crystal	symmetry	method	result
SrMgPtZn$_{2}$	Imm2, No. 44	r²SCAN	nearest neighbours (Pt–Zn) 2.53 Å; nearest neighbours (Mg–Pt) 2.63 Å; nearest neighbours (Sr–Pt) 3.26 Å
Na3RhF6	P21/c	r²SCAN	nearest neighbours (Rh–F) 1.98 Å; nearest neighbours (Na–F) 2.20 Å
palladium pyrophosphate (Pd$_{2}$P$_{2}$O$_{7}$)	C2/c, No. 15	r²SCAN	nearest neighbours (P–O) 1.50 Å; nearest neighbours (Pd–O) 2.00 Å
Ba$_{3}$Rh$_{4}$Ge$_{16}$	I4/mmm, No. 139	r²SCAN	nearest neighbours (Rh–Ge) 2.47 Å; nearest neighbours (Ge–Ge) 2.52 Å; nearest neighbours (Ba–Ge) 3.49 Å